C15 Cu$_2$Mg was studied in MS2, where its isotropic shear modulus equals 43.4 GPa, its isotropic Young's modulus equals 114 GPa, its isotropic Poisson's ratio equals 0.316, its elastic constant C11 equals 148 GPa, its elastic constant C12 equals 81.1 GPa and its elastic constant C13 equals 81.1 GPa. In experiments on it, the shear modulus is 36 GPa (Voigt average from measured stiffnesses), the C11 is 123 GPa and the C12 is 71.7 GPa.
Within r2SCAN+SOC, Gd$_2$O$_2$IBr (No. 99) is found to have a magnetic anisotropy constant of -0.17 MJ/m³ and a magnetic anisotropy energy of -0.071 meV per magnetic atom.
cubic Bi$_4$Ge$_3$O$_{12}$(100) covered by orthorhombic NiSi(001) was studied in r2SCAN+rVV10 with HSE06 band edges (remark: this method failed a lab check: a barrier's change between two metals on one substrate), where its electron barrier equals 1.48 eV.
Within r²SCAN, Ga$_2$Rh$_4$CoMn (No. 123) is found to have a field gradient Vzz (Mn) of -0.39 ×10²¹ V/m², a field gradient's asymmetry (Mn) of 0.00, a quadrupole coupling size (Mn) of 3.13 MHz, a highest NQR line (Mn) of 0.938 MHz, a field gradient Vzz (Co) of -15.2 ×10²¹ V/m² and a field gradient's asymmetry (Co) of 0.00.
Within r2SCAN with HSE06 band edges, a PtPb$_4$/Cd$_2$SeTe(110) Schottky junction (remark: this method failed its lab check) is found to have an electron barrier of 0.34 eV.
Within HSE06, P vacancy in AlGeP (P3m1) (site 1c at 2/3 1/3 0.41) is found to have a transition level above valence band (+1/0) of 0.53 eV, a transition level below conduction band (+1/0) of 0.76 eV, a transition level above valence band (0/-1) of 0.60 eV and a transition level below conduction band (0/-1) of 0.69 eV.
MnFeTe4 (P2/m) was studied in r2SCAN+SOC, where its orbital moments (spins along [1 0 −0.15], Mn) equals 0.061 μB and its orbital moments (spins along [1 0 −0.15], Fe) equals 0.117 μB.
A niobium-on-zirconium substitution ($\mathrm{Nb_{Zr}}$) in cubic perovskite BZO was studied in r2SCAN with HSE06 band edges (remark: further charges may be stable), where its transition level above valence band (+1/0) equals 3.83 eV and its transition level below conduction band (+1/0) equals 0.85 eV.
RhFeTi$_6$ (No. 139) was studied in r²SCAN, where its universal anisotropy index equals 0.37.
AlIrFeHf (No. 216) was studied in HSE06+SOC, where its undoped Seebeck coefficient (900 K) equals 242 μV/K.
Within r2SCAN+rVV10, AuBa$_6$As$_2$ (No. 12) is found to have a field gradient Vzz (Au) of 20.4 ×10²¹ V/m², a field gradient's asymmetry (Au) of 0.31, a quadrupole coupling size (Au) of 270 MHz, a highest NQR line (Au) of 137 MHz and a field gradient's asymmetry (As) of 0.11.
Within r2SCAN+SOC, SnCo$_2$Fe$_4$Si (No. 115) is found to have an orbital moments (spins along c, Sn) of 0.003 μB, an orbital moments (spins along c, Si) of -0.003 μB, an orbital moments (spins along a, Sn) of 0.003 μB and an orbital moments (spins along a, Si) of -0.003 μB.
Within r2SCAN+SOC, Pd$_9$FeHf$_2$ (No. 123) is found to have an orbital moments (spins along b, Fe) of 0.071 μB.
Within HSE06, a chromium-on-aluminum substitution ($\mathrm{Cr_{Al}}$) in Al$_{18.18}$O$_{63.64}$Zr$_{18.18}$ glass (mean over sites) (remark: this method failed its lab check; a learned potential made the glass) is found to have a transition level above valence band (+2/+1) of 0.98 eV, a transition level below conduction band (+2/+1) of 4.30 eV, a transition level above valence band (+1/0) of 1.59 eV, a transition level below conduction band (+1/0) of 3.68 eV, a transition level above valence band (0/-1) of 3.68 eV and a transition level below conduction band (0/-1) of 1.59 eV.
Within r²SCAN, IrMgNd$_4$ (No. 216) is found to have a field gradient Vzz (Ir) of 26.6 ×10²¹ V/m², a field gradient's asymmetry (Ir) of 0.00, a quadrupole coupling size (Ir) of 525 MHz and a highest NQR line (Ir) of 263 MHz.
Ga$_2$FeLa$_6$ (No. 189) was studied in r2SCAN+SOC, where its orbital moments (spins along c, Fe) equals 0.040 μB and its orbital moments (spins along [120], Fe) equals 0.040 μB.
Within r²SCAN, CuNiMnO4 (Imma) is found to have a Curie Weiss temperature of -159 K.
the tetragonal PbBrF(001)/cubic Cu$_2$O(110) heterointerface was studied in r2SCAN+rVV10 with HSE06 band edges (remark: this method missed its lab check), where its conduction offset (film less substrate) equals -1.60 eV.
La8RuAu2 (C2/m) was studied in r²SCAN, where its quadrupole coupling size (Au) equals 216 MHz and its highest NQR line (Au) equals 108 MHz.
Within r2SCAN+SOC, RuCo$_6$Mn$_5$ (No. 65) is found to have a magnetic anisotropy constant of 0.086 MJ/m³, a magnetic anisotropy energy of 0.0069 meV per magnetic atom and a bound on the energy product of 162 kJ/m³.
Within r2SCAN+rVV10, InAuS$_2$ (No. 72) is found to have a field gradient Vzz (Au) of -50.1 ×10²¹ V/m², a field gradient's asymmetry (Au) of 0.05, a quadrupole coupling size (Au) of 663 MHz and a highest NQR line (Au) of 331 MHz.
Pt$_4$Pd$_3$Co (No. 139) was studied in r²SCAN, where its mean Bader charge (Co) equals 0.76 e, its mean Bader charge (Pd) equals 0.08 e and its mean Bader charge (Pt) equals -0.25 e.
CrMn$_2$Si (No. 225) was studied in r²SCAN, where its Curie Weiss temperature equals -1620 K.
Sb vacancy in IrSbAs (P21/c) was studied in HSE06, where its transition level above valence band (+1/0) equals 0.39 eV, its transition level below conduction band (+1/0) equals 0.89 eV, its transition level above valence band (0/-1) equals 0.57 eV and its transition level below conduction band (0/-1) equals 0.71 eV.
Zn$_8$Pt$_4$Ca (No. 139) was studied in r²SCAN, where its field gradient Vzz (Pt) equals -19.3 ×10²¹ V/m² and its field gradient's asymmetry (Pt) equals 0.08.
Within r2SCAN+rVV10 shifted to the HSE06 gap, CeBr3 (Cmcm) is found to have an onset of direct absorption at 1 per μm of 4.75 eV, a calculated onset above band gap of 1.01 eV, an onset of direct absorption at 10 per μm of 5.77 eV, a direct absorption at 589 nm of 0.00 per μm and an efficiency of an ideal solar cell 0.5 μm thick by direct absorption of 0.0 %.
B vacancy in Tl3BSe3 (P21/m) was studied in HSE06, where its transition level above valence band (-1/-3) equals 0.72 eV and its transition level below conduction band (-1/-3) equals 0.51 eV.
Within HSE06, the beryllium–carbon complex ($\mathrm{Be_{B}}$–$\mathrm{C_{As}}$) in cubic boron monoarsenide (remark: shallow levels aren't counted) is found to have a lowest stable charge of -2 e.
Within r²SCAN, AlCoSc$_4$ (No. 216) is found to have a universal anisotropy index of 0.03.
Within r²SCAN, WCa$_2$SrO$_6$ (No. 146) is found to have a rms displacement at 298 K (Sr, c) of 0.091 Å, a rms displacement at 298 K (Sr, perpendicular to c) of 0.087 Å, a rms displacement at 298 K (Ca, c) of 0.092 Å, a rms displacement at 298 K (Ca, perpendicular to c) of 0.084 Å, a rms displacement at 298 K (W, c) of 0.071 Å and a rms displacement at 298 K (W, perpendicular to c) of 0.063 Å.
Within r²SCAN, Pd5Au (C2/m) is found to have a field gradient Vzz (Au) of -0.71 ×10²¹ V/m², a field gradient's asymmetry (Au) of 0.36, a quadrupole coupling size (Au) of 9.39 MHz and a highest NQR line (Au) of 4.79 MHz.
Within r²SCAN, WScN$_3$ (No. 11) is found to have a hole polaron mass of 1.1 m_e.